Simulation summary

crystal & space group & case & functional & remark & result \\
\hline
Cu & Fm-3m & step along [1-12] on the (110) surface, unreconstructed, one layer high, from the vicinal (11 9 -1) surface with terraces 10.3 Å wide & r²SCAN+rVV10 on rescaled PBEsol geometries & rough, as it depends on the slab's thickness; such dipoles came out smaller than the few measured ones & step dipole moment per repeat unit (positive when it reduces the work function) 0.003 D \\
pristine Ru(0001) & - & surface Ru atom (bonded to 9 Ru, and to Cl of the adsorbate; level with the adsorbate-free surface's top heavy atom; one of 6 alike) beside intact adsorbed TiCl4, coverage 0.99 per nm² & PBEsol ΔSCF on r²SCAN+rVV10 geometries & its lab check passed, but had no case like this & Ru 3d5/2 XPS peak position on a Fermi-referenced binding-energy scale calibrated with one measured line 279.72 eV; ruthenium 3d5/2 core-electron binding energy shift (ΔCEBE) from the same level in the substrate -0.27 eV \\
an isolated pair of neutral F and Ar atoms & - & lowest electronic state found & scalar-relativistic r²SCAN & - & energy gap between the two lowest electronic configurations found at 2.2 Å 0.85 eV; energy gap between the two lowest electronic configurations found at 2.4 Å 0.46 eV \\
gas-phase reaction SiMe3(NHSiMe3) + HF → SiMe3F + SiMe3(NH2) & - & - & ωB97M-V//PBE0-D3(BJ) & not checked against measurements; the barrier from the reactants' complex may be much higher & single-step enthalpy barrier at 298 K from separated reactants 41.3 kJ mol⁻¹; Gibbs free energy of activation at 298 K and 1 bar (one step, relative to separated reactants) 87 kJ mol⁻¹; Gibbs free energy of activation at 500 K and 1 bar (one step, relative to separated reactants) 120 kJ mol⁻¹; Gibbs free energy of activation at 700 K and 1 bar (one step, relative to separated reactants) 153 kJ mol⁻¹ \\